Relaxed structures from a DFT study of Sn substituting for Ir at the Σ3 (112)[1-10] symmetric tilt grain boundary in CsCl-type IrAl

They can include metastable forms and reference structures, such as a clean host or a free molecule. Learned potentials proposed many of the starting structures, and made any amorphous part.

A periodic cell (Al80Ir79Sn), relaxed in r2SCAN with the first 24 atoms held:
160
Lattice="8.4672 5.1851 0 -8.4672 5.1851 0 0 0 24.7844" pbc="T T T"
Ir -2.117 1.778 0
Ir 2.117 1.778 0
Al -6.35 4.373 0
Al -2.117 4.373 0
Al 2.117 4.373 0
Al 6.35 4.373 0
Ir -2.117 6.963 0
Ir 2.117 6.963 0
Al 0 0.901 1.334
Al -4.234 6.087 1.334
Al 0 6.087 1.334
Al 4.234 6.087 1.334
Ir -4.233 3.48 1.367
Ir 0 3.48 1.367
Ir 4.233 3.48 1.367
Ir 0 8.665 1.367
Al 0 0.901 23.45
Ir -4.233 3.48 23.418
Ir 0 3.48 23.418
Ir 4.233 3.48 23.418
Al -4.234 6.087 23.45
Al 0 6.087 23.45
Al 4.234 6.087 23.45
Ir 0 8.665 23.418
Al -2.116 2.599 2.488
Al 2.117 2.6 2.49
Ir -6.351 5.201 2.519
Ir -2.116 5.201 2.519
Ir 2.117 5.2 2.523
Ir 6.35 5.2 2.523
Al -2.117 7.786 2.491
Al 2.117 7.784 2.488
Al -4.234 4.325 3.727
Al 0 4.329 3.742
Al 4.233 4.327 3.742
Al -0.001 9.515 3.742
Ir 0 1.733 3.774
Ir -4.234 6.919 3.774
Ir 0 6.918 3.773
Ir 4.234 6.913 3.773
Ir -2.117 3.454 4.967
Ir 2.118 3.458 4.979
Al -6.354 6.047 4.955
Al -2.113 6.047 4.955
Al 2.116 6.045 4.962
Al 6.352 6.045 4.962
Ir -2.118 8.642 4.979
Ir 2.117 8.639 4.968
Al -0.002 2.587 6.186
Ir -8.464 5.182 6.191
Ir -4.233 5.168 6.156
Ir -0.002 5.182 6.191
Ir 4.234 5.169 6.202
Al -4.233 7.776 6.199
Al 0.003 7.773 6.186
Al 4.234 7.762 6.181
Ir -2.118 1.716 7.408
Ir 2.121 1.719 7.414
Al -6.343 4.317 7.415
Al -2.122 4.316 7.415
Al 2.119 4.315 7.426
Al 6.35 4.315 7.426
Ir -2.118 6.904 7.413
Ir 2.12 6.902 7.408
Al -4.232 5.99 8.525
Al 0.01 0.847 8.642
Ir -4.232 3.437 8.594
Ir -0.028 3.456 8.596
Al -0.006 6.031 8.641
Al 4.235 6.021 8.631
Ir 0.031 8.642 8.596
Ir 4.236 3.405 8.692
Al 2.011 2.627 9.85
Al -2.007 7.812 9.848
Al -2.113 2.583 9.894
Ir -6.284 5.198 9.897
Ir -2.179 5.2 9.896
Ir 2.104 5.163 9.864
Ir 6.367 5.164 9.864
Al 2.116 7.768 9.894
Ir -0.007 1.702 11.012
Al -4.233 4.101 11.043
Ir 0.01 6.887 11.01
Ir 4.235 6.856 11.003
Al -0.02 4.285 11.057
Al 4.234 4.4 11.077
Sn -4.231 6.853 11.143
Al 0.021 9.47 11.057
Ir -2.121 3.424 12.403
Ir 2.075 3.435 12.392
Al 2.111 6.011 12.409
Al 6.36 6.011 12.409
Ir -2.084 8.62 12.391
Ir 2.115 8.609 12.404
Al -6.529 5.971 12.481
Al -1.932 5.97 12.481
Al -4.234 4.295 13.72
Al 0.007 4.295 13.75
Al 4.234 4.285 13.738
Al -0.008 9.48 13.749
Ir -0.028 1.733 13.799
Ir -4.234 6.877 13.752
Ir 0.032 6.918 13.798
Ir 4.236 6.894 13.773
Al -2.136 2.598 14.908
Al 2.117 2.6 14.889
Ir -6.348 5.183 14.939
Ir -2.117 5.183 14.939
Ir 2.12 5.177 14.933
Ir 6.349 5.177 14.934
Al -2.115 7.784 14.889
Al 2.139 7.783 14.908
Al 4.235 6.051 16.15
Al -0.005 0.865 16.159
Ir -4.232 3.468 16.183
Ir -0.005 3.463 16.188
Ir 4.235 3.454 16.17
Al -4.232 6.049 16.157
Al 0.007 6.051 16.159
Ir 0.007 8.649 16.187
Ir -2.119 1.735 17.385
Ir 2.116 1.736 17.379
Al -6.35 4.329 17.378
Al -2.115 4.33 17.378
Al 2.118 4.329 17.368
Al 6.351 4.329 17.368
Ir -2.114 6.921 17.379
Ir 2.121 6.919 17.384
Ir -0.001 0.008 18.6
Al -4.233 2.601 18.599
Al 0 2.601 18.6
Al 4.234 2.601 18.595
Ir -4.233 5.194 18.601
Ir 0.002 5.193 18.6
Ir 4.234 5.19 18.595
Al 0.002 7.786 18.599
Ir -2.117 3.469 19.818
Ir 2.117 3.468 19.814
Al -6.351 6.057 19.826
Al -2.116 6.058 19.826
Al 2.118 6.057 19.827
Al 6.35 6.057 19.827
Ir -2.118 8.653 19.814
Ir 2.118 8.653 19.818
Ir 0 1.74 21.012
Al -4.234 4.337 21.046
Al 0 4.336 21.046
Al 4.233 4.336 21.044
Ir -4.234 6.926 21.011
Ir 0 6.925 21.012
Ir 4.234 6.925 21.012
Al -0.001 9.521 21.045
Al -2.116 2.604 22.296
Al 2.117 2.604 22.295
Ir -6.35 5.205 22.265
Ir -2.117 5.205 22.266
Ir 2.117 5.205 22.265
Ir 6.35 5.204 22.265
Al -2.117 7.79 22.294
Al 2.117 7.789 22.296

A periodic cell (Al80Ir79Sn), relaxed in r2SCAN with the first 24 atoms held:
160
Lattice="8.4672 5.1851 0 -8.4672 5.1851 0 0 0 24.7844" pbc="T T T"
Ir -2.117 1.778 0
Ir 2.117 1.778 0
Al -6.35 4.373 0
Al -2.117 4.373 0
Al 2.117 4.373 0
Al 6.35 4.373 0
Ir -2.117 6.963 0
Ir 2.117 6.963 0
Al 0 0.901 1.334
Al -4.234 6.087 1.334
Al 0 6.087 1.334
Al 4.234 6.087 1.334
Ir -4.233 3.48 1.367
Ir 0 3.48 1.367
Ir 4.233 3.48 1.367
Ir 0 8.665 1.367
Al 0 0.901 23.45
Ir -4.233 3.48 23.418
Ir 0 3.48 23.418
Ir 4.233 3.48 23.418
Al -4.234 6.087 23.45
Al 0 6.087 23.45
Al 4.234 6.087 23.45
Ir 0 8.665 23.418
Al -2.116 2.602 2.485
Al 2.116 2.602 2.486
Ir -6.351 5.202 2.516
Ir -2.117 5.205 2.506
Ir 2.117 5.203 2.516
Ir 6.35 5.204 2.514
Al -2.117 7.789 2.484
Al 2.118 7.787 2.486
Al -4.234 4.332 3.733
Al 0 4.332 3.733
Al 4.232 4.334 3.736
Al 0 9.519 3.736
Ir 0.001 1.735 3.768
Ir -4.236 6.921 3.765
Ir 0.002 6.921 3.765
Ir 4.232 6.921 3.768
Ir -2.117 3.465 4.95
Al -2.117 6.043 4.928
Al 6.35 6.052 4.949
Ir 2.115 3.462 4.962
Al -6.351 6.051 4.955
Al 2.117 6.051 4.956
Ir -2.117 8.648 4.955
Ir 2.117 8.647 4.963
Ir 0.001 0.001 6.181
Al -4.235 2.593 6.181
Al 0.001 2.593 6.18
Al 4.227 2.594 6.171
Ir -4.234 5.181 6.174
Ir 0 5.181 6.174
Ir 4.233 5.186 6.181
Al 0.006 7.779 6.172
Ir -2.117 6.893 7.347
Ir -2.116 1.732 7.379
Ir 2.12 1.726 7.401
Al -6.345 4.32 7.407
Al -2.117 4.307 7.4
Al 2.112 4.32 7.407
Al 6.351 4.334 7.399
Ir 2.115 6.91 7.402
Al -0.007 0.855 8.627
Ir -4.232 3.441 8.6
Ir 0 3.442 8.599
Ir 4.235 3.455 8.579
Al -4.226 6.031 8.614
Al -0.007 6.032 8.615
Al 4.242 6.04 8.628
Ir -0.002 8.639 8.579
Al -2.118 7.728 9.707
Ir -2.116 5.129 9.84
Ir -6.321 5.174 9.839
Ir 2.087 5.175 9.841
Al -2.116 2.55 9.875
Al 2.124 2.574 9.898
Ir 6.353 5.134 9.878
Al 2.111 7.759 9.899
Ir 0.007 1.684 11.012
Al -4.235 4.276 11.046
Al 0 4.276 11.045
Al 4.117 4.316 10.983
Ir -4.155 6.923 10.962
Ir -0.08 6.925 10.964
Ir 4.23 6.867 11.012
Al 0.117 9.503 10.982
Ir -2.121 3.347 12.393
Ir 2.078 3.461 12.392
Al -2.116 5.767 12.393
Al -6.263 6.048 12.393
Al 2.036 6.049 12.393
Al 6.354 6.029 12.395
Sn -2.12 8.396 12.392
Ir 2.146 8.647 12.394
Al -4.233 4.277 13.74
Al 0.001 4.277 13.741
Ir 0.009 1.686 13.774
Al 4.119 4.318 13.803
Ir -4.152 6.925 13.822
Ir -0.077 6.927 13.822
Ir 4.231 6.868 13.774
Al 0.117 9.505 13.804
Al -2.115 2.553 14.912
Al 2.126 2.576 14.888
Ir -2.114 5.132 14.946
Ir 6.354 5.137 14.909
Ir -6.319 5.176 14.946
Ir 2.089 5.176 14.945
Al 2.112 7.761 14.887
Al -2.115 7.731 15.078
Al -0.006 0.857 16.159
Ir -4.231 3.444 16.186
Ir 0.001 3.444 16.187
Ir 4.238 3.456 16.207
Al -4.225 6.034 16.171
Al -0.005 6.034 16.171
Al 4.243 6.042 16.158
Ir 0 8.641 16.207
Ir -2.115 1.733 17.407
Ir 2.121 1.726 17.384
Al -6.344 4.321 17.379
Al -2.115 4.308 17.386
Al 2.113 4.321 17.379
Al 6.352 4.335 17.388
Ir -2.115 6.894 17.438
Ir 2.116 6.911 17.384
Ir 0.002 0.001 18.605
Al -4.234 2.594 18.605
Al 0.002 2.594 18.605
Al 4.228 2.595 18.614
Ir -4.233 5.181 18.611
Ir 0.001 5.181 18.611
Ir 4.234 5.187 18.605
Al 0.008 7.779 18.614
Ir -2.116 3.466 19.835
Ir 2.116 3.462 19.823
Al -6.35 6.051 19.829
Al 2.118 6.051 19.829
Al 6.351 6.052 19.836
Ir -2.116 8.648 19.83
Ir 2.119 8.647 19.823
Al -2.116 6.043 19.857
Ir 0.001 1.735 21.016
Al 4.233 4.333 21.049
Ir -4.236 6.921 21.02
Ir 0.003 6.921 21.019
Ir 4.233 6.92 21.017
Al 0.001 9.519 21.049
Al -4.234 4.332 21.052
Al 0 4.332 21.052
Al -2.116 2.601 22.299
Al 2.116 2.602 22.299
Ir -6.35 5.202 22.268
Ir -2.117 5.205 22.278
Ir 2.117 5.202 22.269
Ir 6.35 5.203 22.271
Al -2.117 7.788 22.301
Al 2.118 7.787 22.299

A periodic cell (Al80Ir79Sn), relaxed in r2SCAN with the first 24 atoms held:
160
Lattice="8.4672 5.1851 0 -8.4672 5.1851 0 0 0 24.7844" pbc="T T T"
Ir -2.117 1.778 0
Ir 2.117 1.778 0
Al -6.35 4.373 0
Al -2.117 4.373 0
Al 2.117 4.373 0
Al 6.35 4.373 0
Ir -2.117 6.963 0
Ir 2.117 6.963 0
Al 0 0.901 1.334
Al -4.234 6.087 1.334
Al 0 6.087 1.334
Al 4.234 6.087 1.334
Ir -4.233 3.48 1.367
Ir 0 3.48 1.367
Ir 4.233 3.48 1.367
Ir 0 8.665 1.367
Al 0 0.901 23.45
Ir -4.233 3.48 23.418
Ir 0 3.48 23.418
Ir 4.233 3.48 23.418
Al -4.234 6.087 23.45
Al 0 6.087 23.45
Al 4.234 6.087 23.45
Ir 0 8.665 23.418
Al -2.116 2.605 2.487
Al 2.117 2.603 2.49
Ir -6.351 5.204 2.518
Ir -2.117 5.208 2.511
Ir 2.117 5.204 2.518
Ir 6.35 5.205 2.518
Al -2.117 7.786 2.481
Al 2.117 7.788 2.49
Al -4.234 4.337 3.738
Al 0 4.337 3.738
Al 4.23 4.334 3.737
Al 0.002 9.519 3.737
Ir 0.001 1.738 3.773
Ir -4.235 6.922 3.772
Ir 0.001 6.922 3.772
Ir 4.233 6.923 3.773
Ir -2.117 8.642 4.949
Ir -2.116 3.476 4.955
Ir 2.116 3.464 4.97
Al -6.35 6.05 4.955
Al -2.116 6.053 4.956
Al 2.117 6.05 4.955
Al 6.351 6.062 4.958
Ir 2.118 8.649 4.97
Al -4.224 2.599 6.184
Al -0.009 2.599 6.184
Al 4.238 2.597 6.192
Ir -4.232 5.189 6.19
Ir -0.001 5.189 6.19
Ir 4.236 5.18 6.184
Al -0.003 7.781 6.192
Ir -0.001 10.365 6.183
Al 6.352 4.302 7.346
Ir -2.116 1.721 7.413
Ir 2.127 1.729 7.391
Al -6.353 4.316 7.419
Al -2.116 4.322 7.408
Al 2.122 4.317 7.42
Ir -2.115 6.915 7.41
Ir 2.109 6.913 7.391
Al 0.081 0.887 8.585
Ir -4.237 3.458 8.609
Ir 0.005 3.457 8.61
Ir 4.253 3.463 8.633
Al -4.24 6.044 8.639
Al 0.01 6.044 8.638
Al 4.153 6.074 8.586
Ir -0.016 8.649 8.631
Al 2.106 2.574 9.908
Al -2.117 2.709 9.889
Ir -6.348 5.159 9.865
Ir -2.116 5.176 9.865
Ir 2.116 5.16 9.867
Al -2.115 7.675 9.909
Al 2.128 7.759 9.909
Sn 6.348 5.21 9.972
Ir -0.033 1.679 11.005
Ir -4.245 6.873 11.024
Ir 0.013 6.872 11.024
Ir 4.267 6.866 11.005
Al 4.114 4.22 11.143
Al -4.241 4.272 11.076
Al 0.005 4.272 11.076
Al 0.116 9.406 11.141
Ir -2.123 3.418 12.409
Ir 2.098 3.406 12.437
Al -6.35 5.998 12.411
Al -2.116 6 12.41
Al 2.118 5.999 12.412
Ir -2.123 8.609 12.424
Ir 2.124 8.591 12.439
Al 6.351 6.031 12.589
Al -4.234 4.277 13.743
Al -0.002 4.279 13.743
Ir 0.008 1.694 13.784
Al 4.236 4.274 13.769
Ir -4.227 6.882 13.78
Ir -0.007 6.883 13.781
Ir 4.226 6.876 13.784
Al -0.005 9.459 13.768
Al -2.117 2.58 14.912
Al 2.123 2.574 14.91
Ir -6.349 5.16 14.94
Ir -2.116 5.155 14.932
Ir 2.115 5.16 14.941
Al -2.117 7.752 14.91
Al 2.112 7.759 14.911
Ir 6.351 5.151 14.973
Al 0.007 0.848 16.162
Ir -4.234 3.443 16.187
Ir 0.001 3.443 16.187
Ir 4.236 3.44 16.196
Al -4.233 6.031 16.153
Al 0 6.031 16.154
Al 4.228 6.033 16.163
Ir -0.001 8.626 16.197
Ir -2.116 1.717 17.39
Ir 2.118 1.719 17.388
Al -6.35 4.315 17.375
Al -2.116 4.312 17.373
Al 2.116 4.315 17.375
Al 6.351 4.308 17.394
Ir -2.116 6.898 17.387
Ir 2.116 6.904 17.388
Al 0 2.588 18.602
Ir -4.234 5.179 18.602
Ir 0 5.179 18.602
Ir 4.232 5.18 18.605
Al -4.233 7.771 18.605
Al 0 7.771 18.605
Al 4.234 7.773 18.602
Ir 0.001 10.365 18.606
Ir -2.117 3.457 19.818
Ir 2.116 3.457 19.819
Al -6.35 6.046 19.83
Al -2.117 6.044 19.83
Al 2.116 6.046 19.83
Al 6.35 6.046 19.831
Ir -2.117 8.641 19.823
Ir 2.117 8.643 19.819
Ir 0 1.733 21.015
Al -4.234 4.329 21.046
Al -0.001 4.329 21.046
Al 4.232 4.329 21.047
Ir -4.234 6.917 21.015
Ir 0 6.917 21.015
Ir 4.233 6.918 21.014
Al 0 9.514 21.048
Al -2.117 2.6 22.296
Al 2.116 2.6 22.297
Ir -6.35 5.2 22.267
Ir -2.117 5.2 22.266
Ir 2.116 5.201 22.267
Ir 6.35 5.2 22.267
Al -2.117 7.784 22.298
Al 2.117 7.785 22.297

A slab (Al80Ir79Sn), relaxed in r2SCAN with the first 24 atoms held:
160
Lattice="8.4672 5.1851 0 -8.4672 5.1851 0 0 0 36.31" pbc="T T F"
Al -0.002 0.932 17.431
Ir -4.236 3.514 17.407
Ir -0.002 3.514 17.407
Ir 4.231 3.514 17.407
Al -4.236 6.117 17.431
Al -0.002 6.117 17.431
Al 4.231 6.117 17.431
Ir -0.002 8.699 17.407
Ir -2.119 1.817 18.763
Ir 2.114 1.817 18.763
Al -6.353 4.407 18.77
Al -2.119 4.407 18.77
Al 2.114 4.407 18.77
Al 6.348 4.407 18.77
Ir -2.119 7.002 18.763
Ir 2.114 7.002 18.763
Al -0.002 0.924 20.101
Ir -4.236 3.503 20.126
Ir -0.002 3.503 20.126
Ir 4.231 3.503 20.126
Al -4.236 6.109 20.101
Al -0.002 6.109 20.101
Al 4.231 6.109 20.101
Ir -0.002 8.688 20.126
Sn 4.23 3.224 4.976
Al -6.378 5.98 6.508
Al -2.095 5.98 6.506
Al 2.129 5.974 6.474
Al 6.331 5.972 6.473
Ir -2.123 3.382 6.648
Ir 2.147 3.397 6.589
Ir -2.153 8.579 6.586
Ir 2.117 8.566 6.647
Al -4.237 4.305 7.497
Al -0.004 4.317 7.472
Al -0.004 9.502 7.47
Al 4.232 4.322 7.631
Ir 0.002 1.681 7.69
Ir -4.238 6.828 7.692
Ir -0.008 6.867 7.692
Ir 4.231 6.857 7.683
Al -2.12 2.581 8.921
Al 2.113 2.575 8.901
Al -2.122 7.761 8.899
Al 2.112 7.766 8.92
Ir -6.352 5.176 8.967
Ir -2.126 5.177 8.967
Ir 2.098 5.166 8.952
Ir 6.361 5.166 8.953
Al 0.001 0.882 10.075
Al -4.238 6.055 10.091
Al -0.009 6.067 10.075
Al 4.23 6.063 10.074
Ir -4.239 3.476 10.157
Ir -0.008 3.481 10.156
Ir 4.229 3.468 10.157
Ir -0.002 8.665 10.156
Al 2.112 4.335 11.345
Al 6.348 4.335 11.345
Ir -2.121 1.739 11.368
Ir 2.112 1.743 11.371
Al -6.355 4.334 11.351
Al -2.12 4.335 11.351
Ir -2.122 6.928 11.371
Ir 2.112 6.923 11.368
Ir -0.005 0.033 12.585
Al -4.237 2.62 12.553
Al -0.005 2.623 12.552
Al 4.23 2.619 12.561
Ir -4.238 5.216 12.591
Ir -0.004 5.218 12.586
Ir 4.229 5.215 12.585
Al -0.003 7.808 12.552
Ir -2.12 3.489 13.799
Ir 2.112 3.489 13.797
Al -6.355 6.078 13.801
Al -2.119 6.079 13.802
Al 2.114 6.079 13.801
Al 6.346 6.079 13.801
Ir -2.12 8.674 13.797
Ir 2.113 8.673 13.798
Ir -0.004 1.771 14.998
Al -4.237 4.363 15.02
Al -0.004 4.364 15.017
Al 4.23 4.364 15.018
Ir -4.237 6.956 15.001
Ir -0.003 6.956 14.998
Ir 4.231 6.955 14.999
Al -0.003 9.549 15.017
Ir -6.353 5.232 16.248
Ir -2.12 5.232 16.25
Ir 2.114 5.231 16.247
Ir 6.348 5.231 16.248
Al -2.12 2.633 16.272
Al 2.114 2.633 16.271
Al -2.119 7.818 16.271
Al 2.115 7.818 16.271
Al -2.119 2.625 21.268
Al 2.115 2.625 21.27
Ir -6.352 5.225 21.281
Ir -2.121 5.226 21.278
Ir 2.114 5.226 21.28
Ir 6.348 5.226 21.28
Al -2.12 7.81 21.269
Al 2.114 7.811 21.268
Ir -0.001 1.753 22.532
Al -0.003 4.348 22.511
Al -4.237 4.353 22.523
Al 4.23 4.351 22.513
Ir -4.237 6.941 22.535
Ir -0.006 6.937 22.532
Ir 4.23 6.941 22.529
Al -0.004 9.532 22.511
Ir -2.119 3.481 23.723
Ir 2.116 3.485 23.729
Al -6.348 6.066 23.747
Al -2.126 6.066 23.746
Al 2.113 6.068 23.747
Al 6.347 6.068 23.747
Ir -2.125 8.669 23.729
Ir 2.11 8.665 23.724
Ir -0.008 5.185 24.939
Ir 4.229 5.187 24.948
Ir 8.465 5.185 24.939
Al -4.237 2.602 24.957
Al 0.005 2.594 24.964
Al 4.229 2.602 24.982
Ir -4.238 5.192 24.954
Al -0.011 7.778 24.964
Ir -2.12 1.735 26.163
Ir 2.127 1.733 26.156
Al -6.349 4.326 26.226
Al -2.125 4.326 26.225
Al 2.124 4.325 26.237
Al 6.336 4.325 26.236
Ir -2.136 6.918 26.156
Ir 2.113 6.92 26.162
Ir -4.237 3.445 27.327
Ir 0.001 3.435 27.336
Ir -0.01 8.62 27.336
Al -0.009 0.84 27.368
Ir 4.23 3.394 27.424
Al 0.002 6.025 27.367
Al 4.229 6.045 27.394
Al -4.236 6.059 27.563
Ir -6.339 5.126 28.61
Ir -2.132 5.126 28.61
Ir 2.106 5.081 28.648
Ir 6.355 5.078 28.645
Al 2.136 2.514 28.736
Al -2.144 7.697 28.736
Al -2.101 2.561 28.796
Al 2.096 7.747 28.798
Ir 0.02 1.626 29.636
Ir -0.024 6.811 29.635
Al -4.235 4.315 29.721
Al 4.231 4.477 29.729
Ir 4.232 6.936 29.662
Al -0.015 4.214 29.813
Al 0.009 9.399 29.812

A slab (Al80Ir79Sn), relaxed in r2SCAN with the first 24 atoms held:
160
Lattice="8.4672 5.1851 0 -8.4672 5.1851 0 0 0 36.31" pbc="T T F"
Al -0.002 0.932 17.431
Ir -4.236 3.514 17.407
Ir -0.002 3.514 17.407
Ir 4.231 3.514 17.407
Al -4.236 6.117 17.431
Al -0.002 6.117 17.431
Al 4.231 6.117 17.431
Ir -0.002 8.699 17.407
Ir -2.119 1.817 18.763
Ir 2.114 1.817 18.763
Al -6.353 4.407 18.77
Al -2.119 4.407 18.77
Al 2.114 4.407 18.77
Al 6.348 4.407 18.77
Ir -2.119 7.002 18.763
Ir 2.114 7.002 18.763
Al -0.002 0.924 20.101
Ir -4.236 3.503 20.126
Ir -0.002 3.503 20.126
Ir 4.231 3.503 20.126
Al -4.236 6.109 20.101
Al -0.002 6.109 20.101
Al 4.231 6.109 20.101
Ir -0.002 8.688 20.126
Sn -4.238 3.193 4.996
Al -6.315 6.018 6.509
Al -2.162 6.015 6.506
Al 2.022 6.007 6.51
Al 6.436 6.007 6.514
Ir -2.15 3.381 6.566
Ir 2.14 8.567 6.567
Ir 2.147 3.454 6.669
Ir -2.155 8.638 6.667
Al -0.006 4.3 7.522
Al -0.003 9.485 7.528
Al -4.238 4.252 7.643
Al 4.23 4.31 7.631
Ir 0.013 1.691 7.705
Ir -4.236 6.848 7.703
Ir -0.024 6.873 7.703
Al -2.201 2.554 8.862
Al 2.113 2.586 8.932
Ir -6.37 5.161 8.949
Ir -2.105 5.159 8.949
Al 2.193 7.741 8.862
Al -2.122 7.771 8.932
Ir 2.116 5.2 8.97
Ir 6.341 5.197 8.971
Al 4.23 6.109 9.974
Al -0.007 0.873 10.085
Al -4.237 6.067 10.086
Al -0.002 6.058 10.085
Ir -4.238 3.471 10.162
Ir -0.028 3.459 10.159
Ir 4.229 3.496 10.166
Ir 0.02 8.645 10.158
Al -6.347 4.333 11.348
Al -2.127 4.331 11.348
Al 2.102 4.334 11.347
Al 6.358 4.333 11.348
Ir -2.134 1.733 11.369
Ir 2.113 1.738 11.37
Ir -2.12 6.923 11.368
Ir 2.127 6.921 11.369
Ir -0.001 0.027 12.585
Al -4.237 2.615 12.561
Al -0.012 2.614 12.55
Al 4.23 2.623 12.56
Ir -4.237 5.224 12.599
Ir -0.006 5.212 12.583
Ir 4.229 5.21 12.584
Al 0.006 7.8 12.55
Ir -2.12 3.485 13.797
Ir 2.107 3.485 13.798
Al -6.352 6.078 13.804
Al -2.121 6.079 13.803
Al 2.118 6.075 13.793
Al 6.343 6.074 13.793
Ir -2.114 8.669 13.797
Ir 2.114 8.671 13.798
Ir -0.006 1.767 14.998
Al -4.237 4.364 15.02
Al -0.003 4.361 15.017
Al 4.231 4.365 15.011
Ir -4.237 6.96 15.006
Ir -0.001 6.951 14.997
Ir 4.23 6.955 15.001
Al -0.004 9.546 15.017
Ir -6.354 5.229 16.248
Ir -2.118 5.229 16.247
Ir 2.115 5.23 16.247
Ir 6.347 5.231 16.247
Al -2.119 2.631 16.27
Al 2.113 2.633 16.27
Al -2.118 7.818 16.27
Al 2.114 7.816 16.27
Al -2.119 2.626 21.268
Al 2.114 2.626 21.268
Ir -6.353 5.228 21.278
Ir -2.119 5.228 21.278
Ir 2.114 5.228 21.278
Ir 6.348 5.228 21.278
Al -2.12 7.811 21.268
Al 2.114 7.811 21.268
Ir -0.003 1.754 22.534
Al -4.237 4.349 22.512
Al -0.003 4.35 22.512
Al 4.23 4.349 22.512
Ir -4.237 6.938 22.534
Ir -0.004 6.939 22.534
Ir 4.23 6.939 22.534
Al -0.004 9.535 22.512
Ir -2.121 3.487 23.723
Ir 2.112 3.487 23.723
Al -6.354 6.069 23.748
Al -2.12 6.069 23.748
Al 2.114 6.07 23.748
Al 6.347 6.069 23.748
Ir -2.121 8.672 23.723
Ir 2.112 8.672 23.723
Ir -4.238 5.186 24.944
Ir -0.004 5.186 24.944
Ir 4.229 5.186 24.944
Ir 8.463 5.186 24.944
Al -4.237 2.599 24.966
Al -0.003 2.6 24.966
Al 4.23 2.599 24.966
Al -0.003 7.785 24.966
Ir -2.121 1.741 26.157
Ir 2.113 1.741 26.157
Al -6.354 4.328 26.24
Al -2.12 4.328 26.24
Al 2.113 4.328 26.24
Al 6.347 4.328 26.24
Ir -2.121 6.926 26.157
Ir 2.113 6.926 26.157
Al -0.003 0.839 27.388
Ir -4.237 3.435 27.351
Ir -0.004 3.436 27.351
Ir 4.23 3.436 27.351
Al -4.236 6.024 27.388
Al -0.003 6.024 27.388
Al 4.231 6.024 27.388
Ir -0.004 8.621 27.351
Ir -6.35 5.107 28.639
Ir -2.117 5.107 28.639
Ir 2.117 5.107 28.639
Ir 6.351 5.107 28.639
Al -2.119 2.563 28.804
Al 2.115 2.563 28.804
Al -2.119 7.748 28.804
Al 2.114 7.748 28.804
Ir -0.001 1.633 29.659
Ir -4.234 6.818 29.659
Ir -0.001 6.818 29.659
Ir 4.233 6.818 29.66
Al -4.233 4.229 29.812
Al 0.001 4.229 29.812
Al 4.234 4.229 29.812
Al 0.001 9.414 29.812
